Relaxed structures from a DFT study of interstitial H near the interface of Al2O3 on In-terminated InAs(001)

They can include metastable forms and reference structures, such as a clean host or a free molecule. Learned potentials proposed many of the starting structures, and made any amorphous part.

A periodic cell (Al62As40H3In48O104, charge +1), relaxed in r2SCAN:
257
Lattice="12.2171 0 0 0 12.2171 0 -0.1269 -0.2775 28.9809" pbc="T T T"
O 8.216 7.973 0.011
O 10.165 9.94 0.09
In 2.703 0.199 0.314
In 6.33 8.674 0.472
In 12.002 8.991 0.488
In 6.154 2.953 0.56
In 8.994 6.078 0.604
In 9.237 11.797 0.627
As 1.373 4.124 1.304
As 4.422 7.294 1.606
As 1.458 10.599 1.76
As 10.726 1.323 1.887
As 4.391 1.509 1.866
As 7.41 10.546 1.979
As 7.512 4.548 2.102
As 10.736 7.337 2.144
In 3.019 8.992 3.151
In 9.112 2.893 3.327
In 2.781 3.049 3.309
In 0.188 5.668 3.391
In 9.074 9.009 3.407
In 0.002 12.055 3.439
In 5.893 12.142 3.389
In 5.879 6.041 3.461
H 1.422 4.586 4.23
As 1.501 7.586 4.825
As 1.444 1.436 4.928
As 7.506 1.413 4.863
As 10.565 4.402 4.912
As 4.366 4.467 4.917
As 7.469 7.562 4.925
As 4.423 10.519 4.851
As 10.579 10.584 4.911
In 5.978 2.944 6.395
In 9.018 5.985 6.363
In 12.129 9.032 6.379
In 5.989 9.091 6.45
In 2.967 12.087 6.407
In 9.028 12.107 6.418
In 12.101 2.92 6.451
In 2.918 6.045 6.455
As 4.492 1.389 7.936
As 7.508 4.467 7.918
As 10.581 7.481 7.895
As 1.421 10.581 7.916
As 10.544 1.415 7.954
As 1.402 4.468 7.952
As 4.505 7.53 7.97
As 7.517 10.6 7.982
In 9.063 9.007 9.443
In 3 9.106 9.447
In 12.096 12.088 9.44
In 6.015 -0.085 9.54
In 2.946 2.922 9.452
In 9.026 2.955 9.475
In 12.043 5.937 9.485
In 6.017 5.969 9.505
As 1.46 7.499 10.836
As 10.583 10.56 10.948
As 1.388 1.41 10.974
As 4.496 4.389 10.993
As 7.557 7.495 11.013
As 4.454 10.634 11.043
As 7.525 1.48 11.05
As 10.537 4.412 11.075
In 2.926 5.974 12.395
In 0.006 9.039 12.362
In 9.085 -0.104 12.483
In 6.002 9.032 12.512
In 2.931 -0.015 12.575
In 12.07 2.836 12.586
In 9.075 6.012 12.629
In 5.985 2.935 12.664
As 4.36 7.52 13.907
As 10.823 7.519 13.895
As 7.475 10.678 13.942
As 1.425 4.447 13.968
As 1.386 10.594 13.984
As 10.63 1.24 14.192
As 4.437 1.408 14.225
As 7.442 4.555 14.201
In 9.194 9.174 15.176
In 8.756 2.614 15.384
In 3.169 3.309 15.538
In -0.003 5.961 15.532
In 2.912 9.152 15.539
In 5.705 6.023 15.645
H 8.247 7.707 15.624
In 5.87 11.895 15.733
In 11.982 11.696 15.754
O 7.181 1.348 16.011
O 4.725 10.1 16.117
O 10.993 9.905 16.267
O 3.997 5.026 16.517
O 10.866 5.119 16.732
O 6.389 7.564 16.909
O 1.381 6.717 16.989
O 3.779 7.707 17.121
O 1.191 0.068 17.223
Al 5.163 8.777 17.212
O 2.378 2.614 17.34
O 8.296 9.811 17.262
O 8.929 2.675 17.427
O 1.737 9.625 17.478
Al 3.027 6.115 17.602
O 9.739 7.728 17.596
Al 7.949 8.07 17.595
Al 9.784 5.948 17.74
Al 7.248 1.363 17.782
O 11.45 1.753 17.773
O 8.136 5.339 17.816
O 5.999 0.081 17.945
Al 0.922 1.677 17.929
Al 10.735 9.193 17.859
Al 1.32 8.073 18.134
O 8.651 0.462 18.441
Al 1.851 11.141 18.391
Al 8.663 10.956 18.532
Al 8.204 3.784 18.58
O 5.705 9.629 18.609
Al 9.977 1.751 18.707
O 6.712 2.794 18.74
O 10.425 10.667 18.8
O 11.995 8.461 18.923
O 3.42 11.472 18.928
Al 2.931 3.128 18.966
O 2.606 4.867 18.954
Al 5.097 11.238 19.007
O 2.439 7.349 19.289
O 7.559 7.709 19.316
O 5.508 5.132 19.444
O 10.019 5.881 19.48
O 1.589 2.116 19.589
O 9.197 3.04 19.864
Al 6.376 6.508 19.908
O 0.78 11.518 19.88
O 8.038 10.219 19.957
O 4.223 2.636 20.094
Al 5.786 3.544 20.059
Al 6.568 9.163 20.203
Al 11.188 11.512 20.156
O 10.61 0.938 20.302
O 0.237 6.185 20.334
Al 1.944 5.687 20.425
O 5.268 7.827 20.358
O 11.548 3.392 20.454
Al 11.139 5.039 20.527
Al 3.559 7.915 20.537
Al 11.641 7.825 20.577
Al 9.076 6.611 20.845
O 5.547 10.784 20.772
Al 0.825 2.787 21.032
O 9.897 8.161 20.96
O 2.978 9.418 21.238
O 7.471 6.078 21.251
Al 1.544 -0.072 21.412
Al 10.092 2.396 21.36
Al 8.931 9.735 21.434
O 3.095 6.513 21.494
O 10.615 10.532 21.527
O 3.299 0.078 21.628
Al 4.228 1.639 21.648
O 6.697 3.583 21.58
O 1.718 4.218 21.563
O 5.928 1.083 21.663
O 10.131 5.527 21.873
O 7.359 8.809 21.941
Al 4.093 10.646 21.938
O 0.309 8.274 21.976
O 0.832 1.388 22.092
O 8.285 11.17 22.347
Al 6.605 11.736 22.25
O 8.775 1.677 22.352
Al 1.671 9.33 22.521
O 0.856 10.927 22.471
Al 7.079 2.175 22.606
Al 7.096 5.15 22.721
O 3.841 2.699 22.943
O 11.002 2.97 22.91
O 5.29 5.174 22.987
Al 4.044 6.414 22.953
Al 11.431 10.761 23.102
O 4.837 7.924 23.167
O 5.375 10.924 23.181
Al 1.511 4.569 23.343
Al 8.987 0.2 23.449
O 0.142 5.607 23.411
Al 6.55 8.159 23.395
O 10.859 0.213 23.512
O 8.477 4.343 23.51
Al 12.084 1.69 23.636
Al 10.451 4.962 23.585
O 3.032 10.389 23.608
O 7.165 0.58 23.793
Al 0.03 7.424 23.793
O 1.81 8.216 23.848
Al 4.807 3.738 23.911
O 2.855 5.561 24.022
O 7.241 6.621 23.987
O 6.363 2.86 24.19
O 11.509 9.369 24.184
O 1.09 3.123 24.251
O 10.483 6.733 24.296
Al 4.283 11.307 24.459
O 6.601 9.076 24.985
O 8.948 11.331 24.954
O 4.522 0.685 25.065
Al 8.35 3.618 25.111
Al 2.707 9.16 25.067
O 0.676 0.873 25.21
Al 6.507 1.276 25.337
O 10.085 4.131 25.32
O 4.533 4.532 25.542
Al 7.52 10.453 25.569
Al 3.41 5.938 25.698
O 0.382 7.506 25.687
Al 1.341 2.442 25.85
Al 7.361 6.408 25.78
O 3.61 7.732 25.774
O 4.239 10.148 25.795
O 8.195 1.998 25.898
Al 12.017 9.262 25.903
Al 10.49 6.901 26.028
O 1.469 10.126 26.011
O 7.294 4.627 26.164
Al 5.239 8.427 26.187
O 6.483 11.73 26.243
O 11.42 10.909 26.423
Al 0.721 11.763 26.395
O 8.79 7.114 26.51
Al 9.743 11.185 26.533
Al 4.124 1.396 26.634
O 5.906 6.878 26.598
O 5.669 2.25 26.723
O 2.786 2.389 26.733
Al 10.917 4.017 26.845
Al 5.699 4.054 26.762
O 0.179 3.089 26.968
O 2.299 5.62 27.021
O 10.786 8.428 26.978
O 8.489 9.96 26.963
O 11.423 5.694 27.056
Al 5.138 10.976 27.128
Al 0.777 6.57 27.157
Al 8.743 1.773 27.604
O 4.071 -0.024 27.749
O 9.554 0.206 27.714
O 5.548 9.396 27.733
Al 9.146 8.545 27.789
O 10.069 2.894 27.929
O 0.981 0.342 27.976
H 9.194 5.05 28.096
O 5.045 4.263 28.389
O 1.009 7.525 28.554
In 11.944 2.012 28.761
O 7.571 1.559 28.851
In 3.159 5.116 28.946

A periodic cell (Al62As40H3In48O104, charge +1), relaxed in r2SCAN:
257
Lattice="12.2171 0 0 0 12.2171 0 -0.1269 -0.2775 28.9809" pbc="T T T"
O 10.131 10.037 0.019
In 2.697 0.239 0.303
In 11.935 9.007 0.389
In 8.963 6.118 0.528
In 6.328 8.714 0.451
In 6.173 2.96 0.566
In 9.19 11.858 0.607
As 1.393 4.124 1.418
As 4.483 7.256 1.592
As 1.416 10.615 1.697
As 10.725 1.313 1.908
As 4.424 1.491 1.864
As 10.66 7.411 2.027
As 7.393 10.577 1.971
As 7.552 4.553 2.087
In 3.315 9.257 2.835
In 0.021 5.704 3.14
In 2.874 3.003 3.336
In 9.148 2.913 3.363
In 9.065 9.025 3.365
In 5.932 12.158 3.433
In 5.934 6.014 3.494
In 0.018 12.053 3.459
H 2.262 8.116 4.313
As 1.485 1.417 4.931
As 7.566 1.404 4.883
As 4.409 4.444 4.943
As 10.702 4.395 4.883
As 7.544 7.526 4.917
As 4.464 10.493 4.869
As 10.616 10.53 4.898
As 1.265 7.187 5.03
In 6.01 2.906 6.413
In 9.094 5.934 6.354
In 6.038 9.013 6.447
In 2.958 12.051 6.415
In 9.062 12.053 6.419
In 12.126 2.863 6.471
In 12.061 8.975 6.464
In 2.978 5.896 6.599
As 4.515 1.335 7.936
As 7.56 4.436 7.908
As 1.437 10.51 7.912
As 10.569 1.36 7.962
As 1.404 4.364 8.038
As 10.564 7.417 7.971
As 4.541 7.489 7.991
As 7.534 10.555 7.977
In 12.111 12.031 9.444
In 2.977 2.834 9.496
In 9.049 2.914 9.475
In 6.06 5.922 9.514
In 12.065 5.885 9.539
In 9.045 8.975 9.483
In 3.02 9.063 9.46
In 6.034 12.089 9.539
As 1.493 7.455 10.855
As 1.402 1.335 10.997
As 7.548 1.437 11.049
As 4.527 4.343 10.996
As 7.564 7.45 11.048
As 10.601 10.513 10.96
As 4.479 10.59 11.049
As 10.547 4.358 11.101
In 2.961 5.926 12.405
In 0.023 8.987 12.365
In 6.007 8.996 12.53
In 9.101 12.077 12.485
In 2.955 -0.067 12.588
In 12.094 2.789 12.594
In 9.095 5.97 12.645
In 6.01 2.894 12.666
As 4.374 7.482 13.928
As 10.829 7.491 13.909
As 7.486 10.649 13.947
As 1.439 4.413 13.974
As 1.4 10.55 13.987
As 10.645 1.205 14.197
As 4.451 1.377 14.23
As 7.456 4.52 14.211
In 9.206 9.145 15.168
In 8.775 2.584 15.383
In 3.186 3.284 15.538
In 0.009 5.936 15.531
In 2.924 9.123 15.539
H 8.229 7.703 15.638
In 5.732 5.995 15.661
In 12.002 11.666 15.74
In 5.885 11.873 15.732
O 7.195 1.326 16.012
O 4.731 10.081 16.121
O 10.995 9.894 16.266
O 4.005 5.008 16.52
O 10.883 5.107 16.746
O 6.385 7.545 16.936
O 1.385 6.713 16.987
O 3.776 7.7 17.144
O 1.182 0.068 17.227
Al 5.163 8.764 17.223
O 2.381 2.611 17.345
O 8.302 9.805 17.271
O 8.925 2.67 17.427
O 1.739 9.625 17.483
Al 3.028 6.102 17.592
O 9.741 7.722 17.592
Al 7.952 8.064 17.595
Al 9.791 5.945 17.735
Al 7.25 1.362 17.782
O 11.452 1.774 17.791
O 8.14 5.34 17.805
O 6.001 0.08 17.946
Al 0.921 1.679 17.932
Al 10.728 9.194 17.858
Al 1.318 8.071 18.132
Al 1.849 11.142 18.393
O 8.651 0.465 18.452
Al 8.663 10.957 18.532
Al 8.202 3.787 18.572
O 5.703 9.63 18.614
Al 9.975 1.757 18.713
O 6.711 2.796 18.739
O 10.425 10.67 18.802
O 11.99 8.462 18.92
O 3.417 11.476 18.933
Al 2.93 3.136 18.966
O 2.603 4.875 18.956
Al 5.093 11.241 19.003
O 2.419 7.357 19.307
O 7.567 7.71 19.325
O 5.509 5.138 19.439
O 10.011 5.889 19.479
O 1.588 2.125 19.596
O 9.196 3.052 19.863
Al 6.37 6.516 19.907
O 0.776 11.532 19.883
O 8.033 10.23 19.961
O 4.221 2.649 20.095
Al 5.787 3.551 20.056
Al 6.567 9.17 20.204
Al 11.184 11.523 20.154
O 10.607 0.948 20.311
O 0.228 6.191 20.341
Al 1.939 5.705 20.424
O 5.264 7.835 20.363
O 11.542 3.404 20.476
Al 11.126 5.05 20.532
Al 3.553 7.926 20.538
Al 11.636 7.833 20.573
Al 9.062 6.63 20.833
O 5.543 10.797 20.773
Al 0.828 2.804 21.034
O 9.893 8.174 20.96
O 2.974 9.43 21.24
O 7.461 6.09 21.254
Al 1.533 -0.05 21.414
Al 10.09 2.412 21.363
Al 8.927 9.748 21.435
O 3.093 6.525 21.499
O 10.606 10.548 21.529
O 3.29 0.097 21.629
Al 4.22 1.657 21.648
O 6.691 3.599 21.583
O 1.718 4.234 21.569
O 5.92 1.101 21.663
O 10.116 5.542 21.873
O 7.353 8.824 21.942
Al 4.085 10.665 21.931
O 0.301 8.287 21.974
O 0.83 1.413 22.105
Al 6.595 11.752 22.241
O 8.276 11.185 22.349
O 8.768 1.697 22.35
Al 1.662 9.347 22.517
O 0.847 10.945 22.472
Al 7.071 2.19 22.607
Al 7.091 5.164 22.722
O 3.83 2.716 22.945
O 10.987 2.995 22.929
O 5.285 5.189 22.995
Al 4.039 6.429 22.956
Al 11.422 10.781 23.1
O 4.826 7.94 23.18
O 5.362 10.953 23.18
Al 1.506 4.586 23.347
Al 8.983 0.223 23.441
O 0.136 5.624 23.407
Al 6.541 8.176 23.392
O 10.857 0.236 23.508
O 8.47 4.359 23.518
Al 12.075 1.715 23.646
Al 10.446 4.972 23.582
O 3.018 10.409 23.605
O 7.157 0.6 23.792
Al 0.019 7.438 23.783
Al 4.796 3.755 23.913
O 1.795 8.238 23.851
O 2.848 5.582 24.029
O 7.235 6.64 23.983
O 6.348 2.875 24.192
O 11.493 9.385 24.18
O 1.079 3.154 24.279
O 10.478 6.745 24.295
Al 4.263 11.338 24.45
O 8.948 11.369 24.946
O 6.589 9.105 24.974
O 4.498 0.713 25.066
Al 8.346 3.646 25.12
Al 2.698 9.183 25.062
O 0.659 0.904 25.228
Al 6.497 1.303 25.333
O 10.08 4.152 25.337
O 4.519 4.546 25.549
Al 7.507 10.495 25.533
Al 3.404 5.959 25.702
O 0.363 7.519 25.686
Al 7.353 6.433 25.772
O 3.592 7.755 25.782
O 4.227 10.174 25.784
O 8.181 2.027 25.902
Al 1.321 2.47 25.88
Al 12.011 9.281 25.892
Al 10.49 6.918 26.026
O 1.46 10.147 26.01
O 7.278 4.652 26.163
Al 5.227 8.454 26.174
O 6.469 11.76 26.23
O 11.41 10.924 26.413
Al 0.707 11.782 26.396
O 8.786 7.149 26.487
Al 9.733 11.208 26.532
Al 4.112 1.425 26.634
O 5.894 6.904 26.586
O 5.661 2.272 26.73
O 2.77 2.412 26.764
Al 5.687 4.076 26.768
Al 10.904 4.041 26.868
O 8.463 9.993 26.926
O 0.168 3.11 27.022
O 2.289 5.625 27.027
O 10.786 8.445 26.992
O 11.414 5.717 27.078
Al 5.127 11.004 27.113
Al 0.773 6.59 27.156
Al 8.735 1.797 27.599
O 4.062 0.001 27.745
O 9.573 0.249 27.696
O 5.521 9.423 27.725
Al 9.12 8.59 27.758
O 0.964 0.362 27.98
O 10.045 2.927 27.953
H 9.085 5.052 28.026
O 5.031 4.273 28.402
O 1.018 7.55 28.548
In 11.896 1.998 28.781
O 7.571 1.529 28.85
In 3.131 5.111 28.948
O 8.054 7.739 28.935

A periodic cell (Al62As40H3In48O104, net moment 1 μB), relaxed in r2SCAN:
257
Lattice="12.2171 0 0 0 12.2171 0 -0.1269 -0.2775 28.9809" pbc="T T T"
In 2.688 0.274 0.298
In 11.948 9.023 0.425
In 8.965 6.127 0.548
In 6.331 8.715 0.468
In 6.182 2.989 0.603
In 9.216 11.839 0.627
As 1.395 4.125 1.413
As 4.476 7.252 1.584
As 1.418 10.648 1.703
As 10.722 1.327 1.904
As 4.428 1.497 1.869
As 10.662 7.424 2.047
As 7.393 10.583 1.978
As 7.558 4.577 2.12
In 3.307 9.26 2.837
In 0.02 5.702 3.153
In 2.87 3.003 3.337
In 9.146 2.912 3.375
In 9.058 9.032 3.385
In 5.926 12.162 3.446
In 5.922 6.035 3.503
In 0.008 12.069 3.463
H 2.254 8.129 4.324
As 1.479 1.427 4.941
As 7.559 1.411 4.894
As 10.694 4.403 4.897
As 4.401 4.453 4.947
As 7.533 7.538 4.937
As 4.455 10.5 4.883
As 10.614 10.542 4.91
As 1.259 7.198 5.041
In 6 2.914 6.419
In 9.086 5.94 6.365
In 2.96 12.063 6.424
In 9.058 12.065 6.429
In 12.123 2.876 6.48
In 6.03 9.035 6.462
In 12.059 8.984 6.474
In 2.973 5.907 6.604
As 7.55 4.443 7.919
As 1.433 10.523 7.922
As 4.507 1.349 7.951
As 10.569 1.369 7.973
As 1.402 4.375 8.049
As 10.557 7.428 7.98
As 4.539 7.496 8.001
As 7.533 10.566 7.994
In 2.973 2.847 9.506
In 9.044 2.922 9.479
In 6.052 5.927 9.523
In 12.058 5.895 9.54
In 9.042 8.984 9.49
In 3.016 9.07 9.463
In 12.109 12.039 9.453
In 6.032 12.101 9.545
As 1.488 7.463 10.863
As 1.399 1.345 11.007
As 4.522 4.35 11.014
As 10.598 10.522 10.972
As 7.546 1.445 11.061
As 10.544 4.364 11.106
As 7.56 7.456 11.054
As 4.478 10.597 11.054
In 2.953 5.933 12.41
In 0.021 8.997 12.369
In 6.002 8.999 12.53
In 9.101 12.086 12.492
In 2.954 -0.061 12.587
In 12.086 2.793 12.597
In 9.089 5.972 12.643
In 6.01 2.9 12.673
As 4.372 7.485 13.934
As 10.827 7.493 13.91
As 7.485 10.65 13.95
As 1.434 4.416 13.98
As 1.401 10.557 13.99
As 10.646 1.209 14.208
As 4.452 1.377 14.235
As 7.456 4.525 14.221
In 9.209 9.148 15.164
In 8.774 2.586 15.381
In 3.184 3.283 15.534
In 0.004 5.939 15.531
In 2.923 9.125 15.532
In 5.727 5.994 15.658
H 8.233 7.706 15.659
In 12.002 11.664 15.738
In 5.884 11.871 15.73
O 7.198 1.324 16.014
O 4.726 10.081 16.131
O 11 9.888 16.268
O 4.003 5.003 16.523
O 10.881 5.106 16.75
O 6.379 7.541 16.94
O 1.384 6.707 16.993
O 1.185 0.066 17.23
O 3.771 7.695 17.157
Al 5.158 8.76 17.226
O 2.382 2.609 17.344
O 8.302 9.806 17.268
O 8.929 2.666 17.43
O 1.743 9.623 17.487
Al 3.027 6.095 17.589
O 9.743 7.721 17.599
Al 7.952 8.064 17.583
Al 9.789 5.944 17.737
Al 7.255 1.357 17.781
O 11.457 1.777 17.795
O 8.14 5.336 17.814
O 6.006 0.077 17.95
Al 0.926 1.676 17.932
Al 10.733 9.189 17.857
Al 1.325 8.069 18.133
Al 1.853 11.14 18.392
O 8.655 0.461 18.453
Al 8.666 10.953 18.53
Al 8.206 3.781 18.574
O 5.705 9.627 18.613
Al 9.979 1.754 18.712
O 6.715 2.791 18.738
O 10.429 10.666 18.8
O 11.995 8.457 18.918
O 3.42 11.476 18.934
Al 2.932 3.133 18.963
O 2.604 4.871 18.957
Al 5.097 11.238 19.003
O 2.414 7.354 19.318
O 7.57 7.709 19.318
O 5.51 5.132 19.435
O 10.014 5.884 19.479
O 1.593 2.121 19.597
O 9.2 3.047 19.866
Al 6.376 6.51 19.895
O 0.78 11.528 19.882
O 8.037 10.225 19.959
O 4.225 2.643 20.09
Al 5.789 3.546 20.052
Al 6.571 9.164 20.199
Al 11.188 11.517 20.152
O 10.611 0.943 20.31
O 0.228 6.183 20.339
Al 1.941 5.704 20.422
O 5.268 7.827 20.355
O 11.547 3.397 20.473
Al 11.128 5.043 20.53
Al 3.558 7.918 20.539
Al 11.64 7.827 20.569
Al 9.065 6.624 20.831
O 5.548 10.791 20.772
Al 0.833 2.801 21.034
O 9.897 8.168 20.958
O 7.464 6.082 21.245
O 2.979 9.426 21.234
Al 1.538 -0.054 21.412
Al 10.094 2.404 21.363
Al 8.931 9.742 21.432
O 3.099 6.516 21.499
O 10.61 10.542 21.524
O 3.294 0.091 21.626
Al 4.225 1.65 21.644
O 6.696 3.591 21.575
O 1.72 4.231 21.567
O 5.925 1.093 21.656
O 10.117 5.535 21.87
O 7.358 8.815 21.936
Al 4.089 10.658 21.93
O 0.308 8.284 21.965
O 0.833 1.407 22.102
Al 6.599 11.744 22.24
O 8.772 1.688 22.347
O 8.28 11.176 22.347
Al 1.667 9.342 22.511
O 0.852 10.941 22.468
Al 7.075 2.183 22.601
Al 7.095 5.155 22.715
O 3.833 2.713 22.935
O 10.991 2.986 22.924
O 5.289 5.18 22.99
Al 4.044 6.42 22.956
Al 11.425 10.776 23.096
O 4.831 7.933 23.165
O 5.367 10.942 23.177
Al 1.511 4.585 23.346
Al 8.985 0.214 23.443
O 0.14 5.621 23.401
Al 6.545 8.167 23.386
O 10.858 0.228 23.501
O 8.475 4.35 23.511
Al 12.08 1.709 23.643
Al 10.45 4.97 23.579
O 3.024 10.399 23.598
O 7.159 0.59 23.784
Al 0.024 7.436 23.782
O 1.801 8.23 23.841
Al 4.799 3.746 23.91
O 2.855 5.576 24.028
O 7.241 6.631 23.97
O 6.352 2.866 24.178
O 11.498 9.377 24.167
O 1.085 3.15 24.268
O 10.479 6.741 24.285
Al 4.268 11.324 24.449
O 8.946 11.358 24.946
O 4.489 0.704 25.049
O 6.586 9.095 24.965
Al 8.357 3.636 25.113
Al 2.694 9.176 25.06
O 0.658 0.904 25.212
Al 6.502 1.295 25.325
O 10.088 4.15 25.328
O 4.524 4.535 25.545
Al 7.503 10.484 25.528
Al 3.414 5.953 25.705
O 0.369 7.519 25.676
Al 7.349 6.418 25.761
O 3.59 7.751 25.774
O 4.224 10.165 25.784
O 8.191 2.016 25.889
Al 1.326 2.468 25.871
Al 12.004 9.278 25.885
Al 10.483 6.912 26.016
O 1.453 10.146 25.993
O 7.284 4.639 26.151
Al 5.226 8.446 26.172
O 6.46 11.749 26.216
O 11.403 10.926 26.395
Al 0.701 11.781 26.381
O 8.779 7.128 26.479
Al 9.724 11.191 26.541
Al 4.116 1.412 26.622
O 5.881 6.885 26.556
O 5.663 2.257 26.699
O 2.779 2.406 26.747
Al 5.696 4.054 26.76
Al 10.912 4.039 26.862
O 8.45 9.976 26.919
O 0.183 3.124 27.007
O 2.289 5.627 27.02
O 10.768 8.447 26.955
O 11.414 5.72 27.067
Al 5.126 10.993 27.116
Al 0.774 6.594 27.151
Al 8.736 1.793 27.597
O 4.066 -0.004 27.74
O 9.54 0.229 27.701
Al 9.12 8.579 27.75
O 5.526 9.41 27.721
O 10.061 2.911 27.934
O 0.964 0.366 27.952
H 9.115 5.043 28.057
O 5.054 4.26 28.391
O 1.004 7.576 28.527
O 7.558 1.574 28.837
In 11.929 2.015 28.788
In 3.149 5.094 28.941
O 8.051 7.734 28.924
O 10.012 9.752 28.976
